Calculated properties

Q: What does ωB97M-V//ωB97X-D3(BJ) give for the gas-phase dissociation Si(tBu)Cl3⁻ → Si(tBu)Cl2⁻ + Cl (remark: not checked against measurements)?
A: The 0 K dissociation energy is 2.72 eV.

Q: What does ωB97M-V//ωB97X-D3(BJ) give for the gas-phase dissociation Ru(CO)4(CNMe)⁺ → Ru(CO)4 + CNMe⁺ (CNMe: methyl isocyanide) (remark: not checked against measurements)?
A: The 0 K dissociation energy is 6.36 eV.

Task: estimate the ωB97M-V//ωB97X-D3(BJ) result for the gas-phase dissociation WClBr3⁻ → WBr3⁻ + Cl (remark: not checked against measurements).
Answer: 0 K dissociation energy 4.16 eV

Task: estimate the ωB97M-V//ωB97X-D3(BJ) result for the gas-phase dissociation Ir(CO)(PMe3)⁻ → Ir(PMe3)⁻ + CO (remark: not checked against measurements; includes a large, rough spin-orbit shift; a ground state's spin is unsure).
Answer: 0 K dissociation energy 2.98 eV

Q: What does ωB97M-V//ωB97X-D3(BJ) give for the breakup of the free negative ion NiHF⁻ into NiH and F⁻ fragments (remark: not checked against measurements)?
A: The 0 K dissociation energy is 2.98 eV.

Q: What does ωB97M-V//ωB97X-D3(BJ) give for the gas-phase dissociation RhCp(NCMe)⁺ → Rh(NCMe)⁺ (rearranged) + Cp (NCMe: acetonitrile) (remark: not checked against measurements)?
A: The 0 K dissociation energy is 3.52 eV.

Q: What does ωB97M-V//ωB97X-D3(BJ) give for the breakup of the free negative ion ZrF3⁻ into ZrF2 and F⁻ fragments (remark: not checked against measurements; a ground state's spin is unsure)?
A: The 0 K dissociation energy is 4.61 eV.

Task: estimate the ωB97M-V//ωB97X-D3(BJ) result for the gas-phase dissociation ZrF2(NMe2)⁻ → ZrF(NMe2)⁻ + F (remark: not checked against measurements).
Answer: 0 K dissociation energy 6.86 eV

Q: What does ωB97M-V//ωB97X-D3(BJ) give for the gas-phase dissociation Co(CO)2(NO)(NH3)⁺ → Co(CO)(NO)(NH3) + CO⁺ (remark: not checked against measurements; spin-contaminated)?
A: The 0 K dissociation energy is 8.61 eV.

Q: What does ωB97M-V//ωB97X-D3(BJ) give for the gas-phase dissociation Al(CH2SiMe3)Cl2⁻ → AlCl2 + CH2SiMe3⁻ (remark: not checked against measurements)?
A: The 0 K dissociation energy is 3.67 eV.

Q: What does ωB97M-V//ωB97X-D3(BJ) give for the gas-phase dissociation AsH2(OSiMe3)⁻ → AsH(OSiMe3) + H⁻ (remark: not checked against measurements)?
A: The 0 K dissociation energy is 2.15 eV.

Q: What does ωB97M-V//ωB97X-D3(BJ) give for the gas-phase dissociation InCl3(PH3)⁺ (in loosely held pieces) → InCl2(PH3)⁺ + Cl (remark: not checked against measurements; DFT may falsely share the charge between the ion's pieces)?
A: The 0 K dissociation energy is 1.25 eV.

Q: What does ωB97M-V//ωB97X-D3(BJ) give for the gas-phase dissociation SiMe2Et⁻ → SiMe2 + C2H5⁻ (remark: not checked against measurements)?
A: The 0 K dissociation energy is 3.60 eV.

Q: What does ωB97M-V//ωB97X-D3(BJ) give for the gas-phase dissociation Mo(C2H4)(CO)3⁻ → Mo(C2H4)(CO)2⁻ + CO (remark: not checked against measurements)?
A: The 0 K dissociation energy is 2.23 eV.

Task: estimate the ωB97M-V//ωB97X-D3(BJ) result for the gas-phase Cl-loss channel [WCl2(OH)]⁺ → [WCl(OH)]⁺ + Cl (remark: not checked against measurements; a ground state's spin is unsure).
Answer: 0 K dissociation energy 4.14 eV

Task: estimate the ωB97M-V//ωB97X-D3(BJ) result for the gas-phase dissociation n-C3F7OCH3⁻ (in loosely held pieces) → CF3CF2CF2OCH2⁻ + H (parent molecule: heptafluoropropyl methyl ether) (remark: not checked against measurements).
Answer: 0 K dissociation energy 3.88 eV